Calculated properties

Formula	Symmetry	Theory	Nearest-neighbour Ag–Au distance [Å]	Ag–Ag nearest-neighbor distance [Å]	Nearest-neighbour Sr–Au distance [Å]
AuAg₃Sr	I4mm	r²SCAN	2.70	2.78	3.24